Calculated properties

HSE06 run on V_O with 2 Y replacing 2 adjacent Hf near the a-HfO2/a-InGaZnO4 interface, 0.0 Å into the a-HfO2 from interface 1 (remark: one site in one model; a metastable level; includes a wider rearrangement of the stack; this method missed its lab check) finished: transition level above valence band of amorphous InGaZnO4 (-1/-2) = 2.54 eV
HISS run on O vacancy with 2 added F atoms near the amorphous Al2O3/amorphous InGaZnO4 interface, 0.7 Å into the a-InGaZnO4 from interface 2 (remark: one site in one model; the same calculation in HSE06 missed its lab check) finished: transition level above valence band of amorphous InGaZnO4 (+2/0) = 1.90 eV
TASK run on substitutional Mg on the Ga site near the a-SiO2/a-InGaZnO4 interface, model 2, 3.9 Å into the a-InGaZnO4 from interface 1 (remark: one site in one model; a metastable level in HSE06; the same calculation in HSE06 missed its lab check) finished: transition level above valence band of amorphous InGaZnO4 (+1/0) = 0.44 eV, transition level above valence band of amorphous InGaZnO4 (0/-1) = 0.27 eV